Computed values

Calculations on a two-atom system of uncharged Ne and I in free space (lowest electronic state found, interaction energy divided by the bare nuclear Coulomb repulsion) with scalar-relativistic r²SCAN (remark: not checked against measurements) yield a screening function (3 Å apart) of 8.14e-06.
Calculations on the reaction EtOH → OEt* + H* (by O-H scission, opening one of the surface's Si-O bonds; EtOH = ethanol) on methylated amorphous SiO2 with 2.8 Si-CH3/nm² and 1.4 OH/nm² (model of SiOCH) (1.45 nm² surface unit cell) with HSE06-D3(BJ)//r²SCAN+rVV10 (remark: not checked against measurements; one patch of a glass that a learned potential made; the slab may have a lower form) yield a reaction energy (from the separated reactants to the adsorbed products) of -0.83 eV.
With r²SCAN+rVV10, we obtain for polar orthorhombic (Pca21) HfO2 (biaxial strain -2% in the (001) film plane, domain-wall-free switching along the path that swaps polar and spacer layers) a volume per cation site (at the transition state) of 32.23 Å³ and a calculated band gap (at the transition state) of 5.17 eV.
With PBEsol ΔSCF on r²SCAN+rVV10 geometries, we obtain for a Cl atom (bonded to 3 W of the surface; one of 2 alike) of the adsorbed product of the step MoO2Cl* → MoO2* + Cl* (earlier: MoO2Cl2 dissociates at its bond to Cl) on adsorbate-free W(110) (adsorbed at an areal density of 0.88/nm²) (remark: not checked against measurements; the product may have lower forms) a core-level Cl 2p3/2 binding-energy shift (relative to Cl bonded to Mo in gaseous MoO2Cl2, after adding the adsorbate-free surface's work function) of -1.97 eV.
With r²SCAN+rVV10, we obtain for the reaction Si-O + HCl → Si-Cl + H-O of one molecule with one Si-O bond in low-k organosilicate glass (SiCOH) with a 1:3 CH3:Si ratio (Si30C10O55H30 supercell) (one site chosen for a low-lying TS, d(Si–O) = 1.62 Å, ∠Si–O–Si = 122°, 4 O on the attacked Si, 2 Si on the leaving O) (remark: the glass is a bond-switching model) a zero-point correction to the energy of the molecule beside the bond before it reacts (relative to the free gas and the empty glass) of 0.05 eV, a zero-point correction to the transition-state energy (relative to the free gas and the empty glass) of 0.04 eV and a zero-point correction to the reaction energy (from the free gas and the empty glass) of 0.12 eV.
With harmonic transition-state theory on optB88-vdW//rev-vdW-DF2, we obtain for the elementary step RuO(C6H6)* + * → Ru(C6H6)* + O* on Ru(0001) (remark: the same calculation in rev-vdW-DF2 missed its lab check on barriers) a log10 of the forward rate constant in s⁻¹ (200 °C) of 11.4, a log10 of the forward rate constant in s⁻¹ (300 °C) of 11.8, a log10 of the forward rate constant in s⁻¹ (400 °C) of 12.0 and a log10 of the backward rate constant in s⁻¹ (300 °C, per site at unit coverages) of 5.5.
With ωB97M-V/SMD//B3LYP-D4 with 12 explicit outer waters, we obtain for the aqueous species Zn(C3H6NO2)(H2O)4⁺ (octahedral, singlet, ligand bound by 1 amine N and 1 carboxyl O; ligand, in any protonation state: β-alaninate) a total intrinsic atomic orbital charge on the outer waters of 0.24 e.
Calculations on Hf0.5Zr0.5O2:Ba (6.25 cat%) in the monoclinic P21/c phase with compensating V_O on 3.12% of sites (zero stress, one Hf15Zr15Ba2O62 special quasirandom structure (SQS)) with HSE06 on r²SCAN+rVV10 geometries (remark: not checked against measurements) yield an energy relative to the polar Pca21 phase of -34.6 meV per formula unit.
With DFT-HSE06, we obtain for a substitutional Sc impurity at the In site (Sc_In) in bixbyite indium(III) oxide (Ia-3, cubic) (charge +1, spin 1/2, on the In site with 6 O at a mean 2.19 Å, about C1 symmetry, nucleus: In with 6 O at 2.13 to 2.30 Å, 4.87 Å from the atom with the most spin) (remark: the isotropic part lacks core polarization) a principal ¹¹⁵In hyperfine value (smallest in size) of -50.6 MHz, a principal ¹¹⁵In hyperfine value (middle in size) of -53.8 MHz and a principal ¹¹⁵In hyperfine value (largest in size) of -54.0 MHz.
With rev-vdW-DF2//r²SCAN+rVV10, we obtain for the reaction Fe* + Hacac(g) → Fe(acac)* + H* (on O) at a top Fe atom (originally bonded to 5 O) on bare α-Fe2O3(01-12) (1.35 nm² cell) (remark: not checked against measurements) a reaction energy of the ligand's uptake of -1.52 eV.
Calculations on an O atom (bonded to 3 Ga and 1 Zn; to 3 Ga without the defect; 3.98 Å from the defect) at interstitial H (charge -1; as a hydroxyl; nearest metals Ga at 2.4 Å, In at 2.5 Å, Zn at 2.6 Å, In at 2.6 Å and Ga at 3.5 Å) in amorphous InGaZnO4 quenched at 3 K/ps with DFT-r2SCAN (remark: not checked against measurements; a learned potential made the glass; metals trap two of the electrons, and in HSE06 such forms are almost never as stable as charge +1; includes a lasting rearrangement of the glass; without the cell's charged background, about 0.2 eV higher per unit of positive charge; with the core hole its sign may differ) yield an initial-state O 1s binding-energy shift (relative to its element's mean in the defect-free film) of 0.98 eV and an initial-state O 1s binding-energy shift (relative to the same atom without the defect) of -0.01 eV.
With DFT-r2SCAN, we obtain for Li at an interstitial site (Li_i) in alpha-gallium(III) oxide a distance from the Li atom to its nearest neighbour, O (charge +1) of 1.99 Å.
With optB88-vdW//rev-vdW-DF2, we obtain for Hf(NH2)Cl4* dissociation into HfCl4* and NH2* on the Hf/N-terminated HfN(100) surface (remark: this method puts whole depositions too far uphill; the program warned about an electronic state) a reaction energy (each species adsorbed separately) of 0.19 eV.
Calculations on an AbA BcB CaC van der Waals homostructure of 3 WSe2 layers (sites labeled bottom to top, uppercase for anions, carriers induced equally by top and bottom gates, Fermi-Dirac occupations at 300 K, frozen geometry) with DFT (LDA) (remark: not checked against measurements) yield a share of the carriers on layer 1 from the bottom with 3×10¹³ holes per cm² of 0.17, a share of the carriers on layer 2 from the bottom with 3×10¹³ holes per cm² of 0.53, a share of the carriers on layer 3 from the bottom with 3×10¹³ holes per cm² of 0.30, a share of the carriers on layer 1 from the bottom with 1×10¹³ holes per cm² of 0.15, a share of the carriers on layer 2 from the bottom with 1×10¹³ holes per cm² of 0.56 and a share of the carriers on layer 3 from the bottom with 1×10¹³ holes per cm² of 0.29.
Calculations on the gas-phase dissociation Ta(NEt)H3 → TaH3 + NEt with PBE0-D3(BJ)//ωB97X-D3(BJ) (remark: not checked against measurements) yield a bond dissociation energy at 0 K of 6.40 eV.
With r²SCAN+rVV10, we obtain for one Ne atom in TiO2 glass (at the top of the barrier for crossing a ring of 4 Ti and 4 O at one periodic cell's bottleneck, centred 0.99 Å from the nearest atom of the undisturbed structure, closest gas–glass contact Ne–O 2.19 Å) (remark: a learned potential made the glass; bonds of the glass change) a harmonic wavenumber of the guest with the glass held still (highest mode) of 410 cm-1 and a harmonic wavenumber of the guest with the glass held still (2nd highest mode) of 310 cm-1.
Calculations on the removal of one surface atom as SiF4(g) on β-Si3N4(0001) with 6.0 F and 6.0 NH per nm², after adsorbing 2.7 HF per nm² (1.50 nm² cell) with HSE06//r²SCAN+rVV10 (remark: not checked against measurements; a rebuilt layer, which a real surface needn't reach; an upper bound) yield a removal energy (at the easiest site found, with any ligands taken from the surface) of -0.47 eV.
Calculations on the reaction CH3CCHC* → CH2CCHC* + H* on Al/Ir-terminated IrAl(110) with rev-vdW-DF2 (remark: not checked against measurements) yield a reaction energy (each species adsorbed separately) of -0.18 eV.
Calculations on SiH2Br2/Mo3Si(110) (Si-terminated) with r²SCAN+rVV10//rev-vdW-DF2 (remark: the same calculation in rev-vdW-DF2 missed its lab check on binding energies; some starts fell apart, so it may be short-lived) yield a harmonic free energy of adsorption at 10 Pa (200 °C) of -0.49 eV, a harmonic free energy of adsorption at 10 Pa (300 °C) of -0.22 eV and a harmonic free energy of adsorption at 10 Pa (400 °C) of 0.04 eV.
Calculations on oxygen interstitial (O_i) in amorphous In-Ga oxide with In:Ga = 3:1 (site hosting a peroxo group at defect charge 0, one O neighboring Ga at 2.07 Å and In at 2.25 and 2.61 Å, its partner In at 2.05 and 2.19 Å, Fermi level at the bottom of the conduction band, with respect to 1/2 O2) with HISS (remark: a learned potential made the glass; not checked against measurements, and a related check on crystals missed; one site in one model) yield a formation energy (charge 0) of 0.93 eV and a formation energy (charge -2) of -1.09 eV.
Calculations on a ferroelectric o-phase (Pca21) Hf0.5Zr0.5O2 (001) layer between two grounded Mo (110) contacts (8 cation planes thick, ordered alloy, bcc Mo strained to fit the film, abrupt single-domain model, polarization counted from cubic fluorite, with 1/2 O removed and 1/2 N added for each outermost cation at its top interface) with TASK on r²SCAN+rVV10 geometries (remark: not checked against measurements; such voltages were far off in lab checks, mostly with the wrong sign) yield a built-in voltage (top electron barrier minus bottom, at zero displacement field) of -0.11 V.
Calculations on a C atom (in C4O4W; bonded to O and W, and to 3 Mo of the surface; one of 3 alike) of the adsorbed product of the step W(CO)5* → W(CO)4* + CO* (earlier: W(CO)6 dissociates at its bond to CO) on adsorbate-free Mo(110) (adsorbed at an areal density of 0.89/nm²) with RPBE ΔSCF on r²SCAN+rVV10 geometries (remark: its lab check passed, but had no case like this; the product may have lower forms) yield a core-level C 1s binding energy (from the Fermi level, calibrated to one measured line) of 284.61 eV.
Calculations on WZ AlN(0001) between (0001)-oriented hafnium plates with no voltage across them (8 cation planes thick, hcp Hf strained to fit the film, single domain) with PBEsol on r²SCAN+rVV10 geometries (remark: the same calculation in HSE06 missed its lab check; an interface reacted) yield an electron barrier (interface that the polarization points away from) of 1.94 eV, an electron barrier (interface that the polarization points toward) of 2.33 eV, a hole barrier (interface that the polarization points away from) of 2.30 eV and a hole barrier (interface that the polarization points toward) of 1.90 eV.
With r²SCAN-D4//ωB97X-D3(BJ), we obtain for the gas-phase dissociation InMe(hfac) → In(hfac) + CH3 (hfac: hexafluoroacetylacetonato) (remark: not checked against measurements) a bond dissociation energy at 0 K of 0.66 eV.